First-principles data

formula, symmetry, functional, average imaginary part of the interband relative permittivity (800–2500 nm)
orthorhombic AuB2Zr2, Cmmm, DFT (r2SCAN), 21
tetragonal AsBaNi2P, I4mm, DFT (r2SCAN), 15
orthorhombic C2NiYb, Amm2, DFT (r2SCAN), 8.8
monoclinic NbPd8Zn2, C2/m, DFT (r2SCAN), 47